Calculations on the gas-phase reaction AlH2(NEtMe) → AlH2(NHMe) + C2H4 with CCSD(T)//PBE0-D3(BJ) (remark: not checked against measurements) yield a single-step barrier height in enthalpy at 298 K of 312.8 kJ/mol.
With transition-state theory on r2SCAN+rVV10, we obtain for the reaction Hf-O-H* + InMe3 → Hf-O-InMe2* + CH4 (next cycle's ligand exchange; following O-H* + HfCl4 → O-HfCl3* + HCl and then O-HfCl3* + H2O → O-HfCl2(OH)* + HCl and then O-HfCl2(OH)* + H2O → O-HfCl(OH)2* + HCl and then O-HfCl(OH)2* + H2O → O-Hf(OH)3* + HCl; the grafted Hf is bonded to one O and one OH of the surface) on hydroxylated α-cristobalite SiO2(101) with 4.9 single silanols per nm² (periodic surface cell, 1.63 nm²) (remark: this method missed its lab check on barriers) a log10 of the surface reaction rate constant in s⁻¹, starting from the adsorbed state, at 300 °C of 7.5 and a log10 of the surface reaction rate constant in s⁻¹, starting from the adsorbed state, at 400 °C of 8.2.
Calculations on hydrogen-occupied oxygen vacancy (one H) in a-In-Ga-Zn-O, metal atomic ratio In:Ga:Zn = 5:1:6 (averaged over sites) with r2SCAN + transition-state theory (remark: a learned potential made the glass; not checked against measurements; in r2SCAN it would probably ionise first at some sites) yield a base-10 logarithm of the transition-state-theory rate (per second) for metal-bound H to hydroxyl conversion over the lowest barrier, q = +1, 100 °C of -0.1, a base-10 logarithm of the transition-state-theory rate (per second) for metal-bound H to hydroxyl conversion over the lowest barrier, q = +1, 250 °C of 3.7 and a base-10 logarithm of the transition-state-theory rate (per second) for metal-bound H to hydroxyl conversion over the lowest barrier, q = +1, 400 °C of 5.8.
With DFT-r2SCAN, we obtain for a Zn atom (bonded to 4 O at 1.93 to 1.96 Å) in amorphous mixed oxide of indium, gallium and zinc in the atomic proportions 2:2:1 (sample 8, generated by quenching, no defect introduced) (remark: such values missed their lab check; a learned potential made the glass) a ⁶⁷Zn C_Q of -7.6 MHz and a quadrupolar asymmetry of 0.57.
Calculations on a Zn atom (neighbours O at 1.92, 1.93, 1.97 and 2.13 Å; nearest metal Zn at 3.09 Å; 2.26 Å from the defect) at interstitial H (charge 0; as H on metal; nearest metals Zn at 1.8 Å, Zn at 2.3 Å, Zn at 2.3 Å, Ga at 2.3 Å and Ga at 2.5 Å) in amorphous In-Ga-Zn oxide (In:Ga:Zn = 4:1:1) with HSE06 on r2SCAN geometries (remark: a learned potential made the glass; the structure isn't a minimum in HSE06; the isotropic part lacks core polarization; this form is never the stable one in HSE06) yield a Fermi contact term a_iso for ⁶⁷Zn of -13.2 MHz, a ⁶⁷Zn hyperfine principal value (smallest in magnitude) of -12.2 MHz, a ⁶⁷Zn hyperfine tensor eigenvalue of second-largest magnitude of -13.5 MHz and a principal ⁶⁷Zn hyperfine coupling constant of largest magnitude of -13.9 MHz.
With DFT-PBEsol, we obtain for wurtzite Al0.75Sc0.25N co-doped with Ca (8.33% of cation sites) and Zr (8.33% of cation sites) (zero external stress, random alloy modelled by one Al28Sc12Zr4Ca4N48 SQS) a c-axis longitudinal acoustic velocity with piezoelectric stiffening of 7.91 km/s.
With LAK with a full core hole on r2SCAN geometries, we obtain for an O atom (neighbours Ga at 1.81 Å (which has 5 O), In at 2.08 Å (5 O), In at 2.09 Å (6 O)) in amorphous indium-gallium oxide (3:1 In:Ga) (defect-free quenched configuration #1, spectral broadening 1 eV, measured ZnO peak used as the energy calibration standard) (remark: such values missed their lab check; a learned potential made the glass) an oxygen K-edge photoabsorption onset (defined by σ reaching 0.25 Mb) of 531.95 eV, a normalized first moment of the O K-edge XAS spectrum over 528–548 eV of 538.77 eV, a 1st peak energy in O K-XANES (of 3 peaks) of 534.8 eV, an energy of the 2nd of 3 maxima in the oxygen K-edge X-ray absorption spectrum of 540.3 eV and an O K-edge absorption peak energy (3rd of 3 peaks) of 543.3 eV.
Calculations on a rutile TiO2 supercell (8 formula units) with 4 Ce substituting for Ti (single SQS, zero stress, space group P1, ideal rutile axes with a ≤ b) with PBEsol on r2SCAN+rVV10 geometries (remark: this method missed its lab check; the rutile cell is partly reconstructed) yield a clamped-ion permittivity ε_∞,a of 6.46, an electronic dielectric constant ε_∞ along b of 6.66 and an optical permittivity ε_∞ along c of 7.66.
With r2SCAN+rVV10, we obtain for Si0.5Ge0.5(100)-(2×1), with one H on each dimer atom, after adsorbing 1.6 HF per nm² (1.23 nm² cell) (remark: a rebuilt layer, which a real surface needn't reach; one random arrangement of the alloy) an average Bader charge on added F atoms coordinated to 1 Si of -0.88 e and a mean bonded F-Si interatomic distance, added F attached to 1 Si of 1.601 Å.
Calculations on the fragmentation of surface-bound Mo(NH2)Cl4 into surface-bound MoCl4 and NH2 on the (001) face of beta-Mo2N terminated by molybdenum and nitrogen with RPBE//rev-vdW-DF2 (remark: this method puts whole depositions too far uphill) yield a ΔE of reaction with adsorbates at infinite separation of -0.04 eV.
With scalar-relativistic ωB97M-V, we obtain for the isolated neutral Zn–Bi diatomic system (lowest state found, head-on (180° c.m. scattering), c.m. energies) (remark: not checked against measurements) a turning-point distance for a collision energy of 300 eV of 0.925 Å, a turning-point distance for a collision energy of 1000 eV of 0.683 Å and a turning-point distance for a collision energy of 3000 eV of 0.502 Å.
With PBEsol ΔSCF on r2SCAN+rVV10 geometries, we obtain for a surface O atom (bonded to 3 Zn, and to Ga of the adsorbate; 1.6 Å below the adsorbate-free surface's top heavy atom) beside intact adsorbed GaEt3 on pristine am-InGaZnO4 surface (coverage 0.86 × 10¹⁴ cm⁻²) (remark: its lab check passed, but had no case like this; one small patch, and a learned potential made the glass; partly dissociated, with a bond stretched by over 18%; at best metastable, as a reacted form is lower) an O 1s core ionization energy (relative to the vacuum level of the surface with no adsorbate, calibrated using one experimental peak) of 536.51 eV and a ΔE_B(O 1s) relative to the substrate line of 0.43 eV.
Calculations on the Cl⁻ + AlH dissociation channel of isolated AlHCl⁻ with ωB97M-V//ωB97X-D3(BJ) (remark: not checked against measurements) yield a ΔE_diss(0 K) of 1.59 eV.
With transition-state theory on optB88-vdW//r2SCAN+rVV10, we obtain for the reaction C4H10O3P* + H2 → BuPO3H2 + H* at a full inhibitor layer of butylphosphonic acid (bound by BuPO3H2 → PC4H10O3* + ½ H2; 5.4 per nm²) on Cu (111), bare (1.48 nm² supercell, gas pressure 10 Pa) (remark: r2SCAN+rVV10 missed its lab check on layers' densities and losses; includes a rearrangement of the surface; other bonds change too; the saddle may be that of another motion; the top comes before the co-reactant splits) an activation energy of the reaction from the adsorbed state, from the local Arrhenius slope at 250 °C of 1.07 eV and a log10 of the first-order rate constant for reaction of the adsorbed species, in s⁻¹, at 250 °C of -1.0.
With scalar-relativistic r2SCAN, we obtain for the isolated neutral Cl–Ba diatomic system (lowest potential curve found, separated-atom asymptote set to zero) (remark: not checked against measurements) an interaction energy at a separation of 2 Å of -0.526 eV and an interaction energy at a separation of 2.2 Å of -3.350 eV.
With LC-ωPBE-D3(BJ)/SMD//B3LYP-D4, we obtain for Si nitride Si-N scission by HF (Si(NH2)3-NHSi(NH2)3 cluster, aqueous phase) (3 extra explicit H2O, [etchant] = 1 M, associative pathway) (remark: this method missed its lab check; probably overstates the barrier, as another protonated group would leave first; ωB97M-V's Si-N barriers are far below those from measured etch rates) a Gibbs free energy of activation ΔG‡ at 25 °C for the greatest climb from the reactants or any previously reached minimum of 49.5 kJ/mol and a log10 of the per-bond transition state theory rate in s⁻¹ at 25 °C in 1 M etchant of 4.1.